With r²SCAN, we obtain for a (101)-oriented tetragonal RhNdSi3 surface (I4mm, #107) (terminated by half a layer of Nd over Si) a surface energy averaged over both terminations of 1.39 J/m2 and a directionally averaged mean tensile surface stress f of 1.7 N/m.
Calculations on S vacancy in Sb2S3 (P-1) (site 2i at 0.28 0.43 0.61, in the growth that favours it most) with r2SCAN+rVV10 with HSE06 band edges (remark: further charges may be stable; From another starting structure this defect rearranged the whole cell, so a lower form exists, its energies are upper limits, and its levels may be wrong) yield a formation energy ΔE_f with the Fermi level at the center of the bandgap of 0.68 eV.